DFT results

Crystal, Functional, Remark, Activation energy from the adsorbed reactant [eV]
elementary step SiHI* + * → SiI* + H* on C54-TiSi2(111) with Si termination, optB88-vdW//rev-vdW-DF2, the same calculation in rev-vdW-DF2 missed its lab check, 0.57
AlCl4* → AlCl3* + Cl* on Al/Co-terminated CoAl(110), RPBE//rev-vdW-DF2, "a bond is so stretched that an adsorbate may be little more than its pieces; the barrier may be too low, as DFT didn't follow the whole path", 0.42